First-principles data

Within MACE-MPA-0 (machine-learned potential), Ni<sub>3</sub>Pd (P-6m2) is found to have a lowest q = 0 optical phonon frequency ν<sub>opt</sub> (minus sign if imaginary) of 81.88 cm^-1.

PbZn<sub>4</sub>Se<sub>5</sub> (I4/mmm) was studied in MACE-MPA-0 (machine-learned potential), where its lowest q = 0 optical phonon frequency ν<sub>opt</sub> (minus sign if imaginary) equals -93.44 cm^-1.

HfTiGe<sub>2</sub>Si<sub>2</sub> (F222) was studied in DFT-PBE, where its lowest q = 0 optical phonon frequency ν<sub>opt</sub> (minus sign if imaginary) equals 95.19 cm^-1.

Al<sub>3</sub>PAsSb (Imm2) was studied in SevenNet-0 (machine-learned potential), where its lowest q = 0 optical phonon frequency ν<sub>opt</sub> (minus sign if imaginary) equals 76.49 cm^-1.

Within SevenNet-l3i5 (machine-learned potential), Sr<sub>3</sub>HfTiO<sub>7</sub> (I4mm) is found to have a lowest q = 0 optical phonon frequency ν<sub>opt</sub> (minus sign if imaginary) of -182.8 cm^-1.

Within DFT-PBE, B31 nickel monosilicide (+2% biaxial strain in the (001) plane) is found to have a lowest q = 0 optical phonon frequency ν<sub>opt</sub> (minus sign if imaginary) of 149.2 cm^-1.

Within DFT-PBE, KBiZr2O6 (P4/mmm) is found to have a lowest q = 0 optical phonon frequency ν<sub>opt</sub> (minus sign if imaginary) of -159.2 cm^-1.

TaNbC<sub>2</sub> (P-6m2) (-2.4% biaxial strain in the (0001) plane) was studied in PET-OMat-S (machine-learned potential), where its lowest q = 0 optical phonon frequency ν<sub>opt</sub> (minus sign if imaginary) equals 133.0 cm^-1.

Within DFT-PBE, an isolated sheet of MnBr<sub>2</sub> (manganese(II) bromide) is found to have a lowest q = 0 optical phonon frequency ν<sub>opt</sub> (minus sign if imaginary) of 77.99 cm^-1.

Within Stillinger-Weber (force field), Cd2SSe (P-4m2) (+3% biaxial strain in the (001) plane, other dimensions held) is found to have a lowest q = 0 optical phonon frequency ν<sub>opt</sub> (minus sign if imaginary) of 114.5 cm^-1.

trigonal GST-147 (+2.4% biaxial strain in the (0001) plane) was studied in rVV10, where its lowest q = 0 optical phonon frequency ν<sub>opt</sub> (minus sign if imaginary) equals -46.57 cm^-1.

Within PET-OMat-S (machine-learned potential), LiBeAs (P4/nmm) (+2% uniaxial strain along [100]) is found to have a lowest q = 0 optical phonon frequency ν<sub>opt</sub> (minus sign if imaginary) of 110.7 cm^-1.